We ran r2SCAN+rVV10 on monoclinic TlBiSnS3 (No. 11) and found that its energy above hull is 14 meV/atom, its cohesive energy is 3.43 eV/atom, its density is 6.70 g/cm³ and its formation energy with spin-orbit coupling is -0.412 eV/atom.

We ran r²SCAN on an orthorhombic Y4Ni3Cu(010) slab (No. 25) (Y2Ni2-terminated, with Y2NiCu beneath) and found that its work function is 3.25 eV.

We ran RPA+ on r2SCAN's orbitals on Cl_i migration in hexagonal La2O3 (q=-1) (remark: In r2SCAN a form with the displaced host atom further from the guest, or the host further rearranged, lies up to 0.4 eV below the lowest compact form; this method missed its lab check) and found that its migration barrier (within the (0 0 1) plane) is 1.13 eV.

We ran DD-RSH-CAM on Si incorporated on the B sublattice in orthorhombic Bi3B5O12 (No. 62) (site 4c at 0.2 0.25 0.99) and found that its transition level above valence band (+1/-1) is 4.76 eV and its transition level below conduction band (+1/-1) is 1.15 eV.

When a configurationally random alloy of LaTixSc1−xO3 (x = 0.375) (No. 62) is calculated with r2SCAN+U, the mixing energy is 3.0 meV/atom, the interaction parameter is 0.064 eV per shared site, the density is 5.92 g/cm³ and the volume above Vegard's law is 0.0 %.

When Ti on Ge's site in Ge4Se3S (P-1) (site 2i at 0.24 0.62 0.62, in the growth that favours it most) is calculated with r2SCAN+rVV10 with HSE06 band edges, the formation energy with Fermi level at valence band top (charge +2) is 1.55 eV, the formation energy with Fermi level at valence band top (charge +1) is 1.49 eV, the formation energy with Fermi level at valence band top (charge 0) is 2.12 eV, the formation energy with Fermi level at valence band top (charge -1) is 3.32 eV and the formation energy with Fermi level at valence band top (charge -2) is 4.80 eV.

When Al incorporated on the Zn sublattice in monoclinic ZnWO4 (No. 13) is calculated with r2SCAN with HSE06 band edges (remark: further charges may be stable), the zero phonon line (hole capture at charge 0) is 3.91 eV, the relaxation energy (hole capture at charge 0) is 0.65 eV, the mean phonon energy (hole capture at charge 0) is 84 meV, the lower bound on the Huang Rhys factor (hole capture at charge 0) is 7.8, the classical barrier to nonradiative capture (hole capture at charge 0) is 4.05 eV and the emission peak if radiative (hole capture at charge 0) is 3.26 eV.

We ran r²SCAN on a rhombohedral Zr5Ga2C3(10-11) slab (No. 166) (Ga-terminated, with Zr, Zr, C, C and Zr beneath) and found that its work function is 3.38 eV.

When a mu-Nb6Co7(01-12) slab (No. 166) (Nb2Co2-terminated, with Co beneath) is calculated with r²SCAN, the surface energy is 2.70 J/m2.

When the (001) surface of MgSnP2 (I-42d) (ending in half a plane of P over MgSn, from the bulk band edges) is calculated with r²SCAN, the ionization energy is 5.66 eV.

When N on S's site in InSb2S4Cl (C2/m) (site 4i at 0.4 0 0.98, in the growth that favours it most) is calculated with r2SCAN+rVV10 with HSE06 band edges, the formation energy with Fermi level in mid gap is 2.11 eV.

When K incorporated on the Si sublattice in zinc blende SiC is calculated with r2SCAN with HSE06 band edges, the unpaired electrons (charge 0) is 3 and the unpaired electrons (charge -1) is 2.

We ran r²SCAN on the (10-12) surface of SrMg2P2 (P-3m1) (ending in P over Mg) and found that its filled surface states above valence top is 0.23 eV and its tensile surface stress averaged over directions is 0.1 N/m.

When Ca on Zr's site next to La on Zr's site in monoclinic ZrO2 (P21/c) is calculated with HSE, the metastable transition level above valence band (-2/-3) is 1.34 eV and the metastable transition level below conduction band (-2/-3) is 3.87 eV.

When an O vacancy in monoclinic Sr3B6O11F2 (No. 4) (site 2a at 0.31 0.02 0.69) is calculated with r2SCAN with HSE06 band edges (remark: further charges may be stable), the transition level above valence band (+2/0) is 3.58 eV and the transition level below conduction band (+2/0) is 3.66 eV.

When a scheelite CaWO4(001) slab (terminated by 2 O, with CaW beneath) is calculated with r²SCAN, the theoretical gap at face is 4.60 eV.

We ran r²SCAN on the (101) surface of Mn2CoGa (Imm2) (ending in half a plane of Mn over Mn and Ga) and found that its work function is 3.93 eV.

When a rhombohedral SrRu3O12(0001) slab (No. 161) (terminated by 3 O, with 3 O and 3 Ru beneath) is calculated with r²SCAN, the work function is 6.12 eV.

When the (103) surface of LiUN2 (I41/amd) (ending in Li over half a plane of N and N, from the bulk band edges) is calculated with r²SCAN, the ionization energy is 2.79 eV.

When the (1-11) surface of La2MgMoO6 (P-1) (ending in 2 O over O, from the bulk band edges) is calculated with HSE, the electron affinity is 2.89 eV.

We ran r²SCAN on an orthorhombic Mo2CoB2(001) slab (No. 71) (terminated by a half-occupied layer of Mo, with Mo beneath) and found that its work function is 4.59 eV.

We ran r2SCAN with HSE06 band edges on a N vacancy in orthorhombic Mg2InSbN4 (No. 31) (site 4b at 0.24 0.83 0.12, in equilibrium with the phases into which the crystal would decompose) (remark: further charges may be stable) and found that its formation energy with Fermi level in mid gap is 0.67 eV.

When the (110) surface of SmCu4Ag (F-43m) (ending in half a plane of Cu over SmCu2Ag) is calculated with r²SCAN, the outer atoms move out from slab middle (Cu) is -0.21 Å.

We ran r2SCAN+rVV10 on a monoclinic Si2NCl5(001) slab (No. 14) (Cl-terminated, with Cl, Cl, Si and N beneath) and found that its outer atoms move out from slab middle (Cl) is 0.04 Å.